According to GGA-PBEsol, Ni$_{4}$CoSi$_{10}$ [No. 12] has an electronic density of states near the Fermi level (within about 0.4 eV) of 0.233 states/eV per atom.

According to MACE-MPA-0 (machine-learned potential), AuSc$_{3}$O$_{6}$ [No. 2] (remark: without LO-TO splitting) has a highest phonon wavenumber at q = 0 (without LO–TO splitting) of 625 cm-1.

According to GGA-PBEsol, Pt$_{4}$Th$_{3}$ [No. 148] has an electronic density of states near the Fermi level (within about 0.4 eV) of 0.666 states/eV per atom, a VRH shear modulus G of 28.97 GPa, an E$_{VRH}$ of 81.42 GPa, a c$_{11}$ of 171.2 GPa, a c$_{12}$ of 122.7 GPa and a c$_{13}$ of 126.9 GPa.

According to GGA-PBEsol, the neutral point defect V$_{Na}$ (site 4 of 5) in Cu$_{5}$Na$_{8}$O$_{10}$ [No. 8] (46-atom cell, from the pure elements) has an E$_{form}$ of 1.46 eV.